Q: What does HSE06 give for substitutional C at one S site next to a vacant S site in the same S plane of freestanding single-layer 2H-WS2 (remark: not checked against measurements)?
A: The binding energy (positive means attraction) for neutral defects is -0.06 eV.

Task: estimate the r²SCAN+rVV10 result for a vacancy of Se beside a vacancy of Se in the same plane in free-standing monolayer 1T-HfSe2 (remark: depends on the cell's size; not checked against measurements).
Answer: binding energy (positive means attraction) for neutral defects -0.29 eV

Q: What does rev-vdW-DF2 give for Mo-site Ti paired with a neighbouring Te vacancy in free-standing ML 2H-MoTe2 (remark: not checked against measurements)?
A: The binding energy (positive means attraction) for neutral defects is 0.26 eV.

Task: estimate the HSE06 result for Ta substitution at W paired with a neighbouring H adatom, free-standing 2D 2H-WSe2 (remark: the same atoms are lower as another defect; not checked against measurements).
Answer: binding energy (positive means attraction) for neutral defects 1.51 eV

Q: What does r2SCAN give for aluminum–vanadium divacancy in vanadium trialuminide (I4/mmm) (D0₂₂ phase) (remark: not checked against measurements; uses lower magnetic states in which it wasn't relaxed)?
A: The binding energy (positive means attraction) for Al vacancy and V vacancy is 0.30 eV.

Q: What does RPBE give for V_AlV_Y in Al3Y (P63/mmc) (remark: not checked against measurements)?
A: The binding energy (positive means attraction) for Al vacancy and Y vacancy is 0.08 eV.

Task: estimate the PBEsol result for V_ReV_Al in AlRe2 (I4/mmm) (remark: not checked against measurements).
Answer: binding energy (positive means attraction) for Al vacancy and Re vacancy 0.08 eV

Task: estimate the r2SCAN result for a vacancy on the Al sublattice (VAl) in lithium aluminide (Fd-3m) (remark: not checked against measurements; its lowest form is Li vacancy plus Li on Al's site).
Answer: binding energy (positive means attraction) for Li vacancy and Li on Al's site -0.11 eV

Task: estimate the r2SCAN result for Al–vacancy pair on the Ni sublattice in Al3Ni5 (Cmmm) (cell chosen so that a < b) (remark: not checked against measurements).
Answer: binding energy (positive means attraction) for Ni vacancy and Al on Ni's site 0.06 eV

Task: estimate the RPBE result for Si–vacancy pair on the Pt sublattice in diplatinum silicide (I4/mmm) (remark: not checked against measurements).
Answer: binding energy (positive means attraction) for Pt vacancy and Si on Pt's site 0.40 eV

Q: What does r2SCAN give for Rh–vacancy pair on the Si sublattice in rhodium silicide (Pnma) (remark: not checked against measurements)?
A: The binding energy (positive means attraction) for Si vacancy and Rh on Si's site is 0.52 eV.

Q: What does r²SCAN+rVV10 give for a vacancy of S beside a vacancy of S in the same plane in free-standing monolayer GaS (remark: not checked against measurements)?
A: The binding energy (positive means attraction) for neutral defects is 0.05 eV.

Task: estimate the rev-vdW-DF2 result for substitutional P at one S site next to a vacant S site in the same S plane of freestanding single-layer 2H-MoS2 (remark: not checked against measurements).
Answer: binding energy (positive means attraction) for neutral defects 0.13 eV

Task: estimate the HSE06 result for a vacancy of Hf beside a vacancy of S in free-standing monolayer 1T-HfS2 (remark: not checked against measurements).
Answer: binding energy (positive means attraction) for neutral defects 3.39 eV

Q: What does r2SCAN give for Pd–vacancy pair on the Si sublattice in palladium monosilicide (Pnma) (remark: not checked against measurements)?
A: The binding energy (positive means attraction) for Si vacancy and Pd on Si's site is -0.17 eV.

Q: What does r²SCAN+rVV10 give for Ir on Pt's site beside a vacancy of Se in free-standing monolayer 1T-PtSe2 (remark: depends on the cell's size; not checked against measurements)?
A: The binding energy (positive means attraction) for neutral defects is 0.29 eV.